Calculated properties

thermal ALD of CoSi on Co/Si-terminated CoSi(100) from Co(iPr-amd)2, then SiHCl3, then H2, doses: 10 Pa for 2 s then 100 Pa for 10 s then 100 Pa for 10 s, with 5 s purges, iPr-amd: N,N'-diisopropylacetamidinate
functional: a mean-field microkinetic model on r²SCAN+rVV10//rev-vdW-DF2 (worse than guessing on published processes)
remark: this model missed its lab check; growth from the precursor alone may be false; the precursor already loosens a ligand as it lands; the model has no sink for the precursor's carbon, so any that stays limits growth; some by-products' volatility is assumed; the precursor may be bound too weakly, as this method favours another spin; the slab's lower magnetic state isn't used
ALD window lower temperature limit, 50–400 °C scan: 275 °C

thermal ALD of Ni on Ni(111) from NiCl2, then CH3CH2I, then H2, doses: 10 Pa for 2 s then 100 Pa for 10 s then 100 Pa for 10 s, with 5 s purges
functional: a mean-field microkinetic model on rev-vdW-DF2 (worse than guessing on published processes)
remark: this model missed its lab check; growth may be false or begin too cold, as the functionals may put it too far downhill; the precursor would condense; the film may be impure; near this end, growth may be false, as a reactant would probably just condense
ALD window lower temperature limit, 50–400 °C scan: 150 °C

thermal ALD MoSi2 from MoCl4 + SiH2I2 (in that order) on Mo/Si-terminated tetragonal MoSi2(110), doses: 10 Pa for 2 s then 100 Pa for 10 s, with 5 s purges
functional: a mean-field microkinetic model on rev-vdW-DF2 (worse than guessing on published processes)
remark: this model missed its lab check; some by-products' volatility is assumed; the precursor may go on decomposing, so the real window may end far lower; by-products leave only because the model's crowding weakens their binding; a dose's limit may be the assumed depth at some temperatures
ALD window lower temperature limit, 50–400 °C scan: 175 °C
T_max of the ALD window (temperature scan from 50 to 400 °C): 400 °C

thermal ALD of Ru on Ru(0001) from Ru(hfac)2(CO)2, then O2, then H2, doses: 10 Pa for 2 s then 100 Pa for 10 s then 100 Pa for 10 s, with 5 s purges, hfac: hexafluoroacetylacetonate
functional: a mean-field microkinetic model on optB88-vdW//rev-vdW-DF2 (worse than guessing on published processes)
remark: this model missed its lab check; the model has no sink for the precursor's carbon, so any that stays limits growth
ALD window lower temperature limit, 50–400 °C scan: 100 °C

W deposition on an W(110) substrate by thermal ALD with sequential exposures to W(CH3)6 and then N2O, doses: 10 Pa for 2 s then 100 Pa for 10 s, with 5 s purges
functional: a mean-field microkinetic model on r²SCAN+rVV10//rev-vdW-DF2 (worse than guessing on published processes)
remark: this model missed its lab check; the model has no sink for the precursor's carbon, so any that stays limits growth; saturation is unsure, as dense layers rebuild the surface
ALD window lower temperature limit, 50–400 °C scan: 250 °C

Cu growth on Cu(111) by thermal ALD from Cu(cyclopentadienyl)(P(CH3)3) and then N2O, doses: 10 Pa for 2 s then 100 Pa for 10 s, with 5 s purges
functional: a mean-field microkinetic model on optB88-vdW//rev-vdW-DF2 (worse than guessing on published processes)
remark: this model missed its lab check; the precursor already loosens a ligand as it lands; the model has no sink for the precursor's carbon, so any that stays limits growth; saturation is unsure, as dense layers rebuild the surface
ALD window lower temperature limit, 50–400 °C scan: 250 °C

Pt deposition on an Pt(111) substrate by thermal ALD with sequential exposures to Pt(CH3)2(CO)2 and then H2O2, doses: 10 Pa for 2 s then 100 Pa for 10 s, with 5 s purges
functional: a mean-field microkinetic model on RPBE//rev-vdW-DF2 (worse than guessing on published processes)
remark: this model missed its lab check; the model has no sink for the precursor's carbon, so any that stays limits growth; saturation is unsure, as dense layers rebuild the surface
ALD window lower temperature limit, 50–400 °C scan: 250 °C

thermal ALD of Rh on Rh(100) from Rh(CH2CHCHCH2)Cp, then O3, doses: 10 Pa for 2 s then 100 Pa for 10 s, with 5 s purges
functional: a mean-field microkinetic model on rev-vdW-DF2 (worse than guessing on published processes)
remark: this model missed its lab check; the precursor already loosens a ligand as it lands; the model has no sink for the precursor's carbon, so any that stays limits growth; saturation is unsure, as dense layers rebuild the surface; the precursor may go on decomposing, so the real window may end far lower; the film may be impure; near this end, the cycles swing, perhaps falsely, and their mean is taken
ALD window lower temperature limit, 50–400 °C scan: 175 °C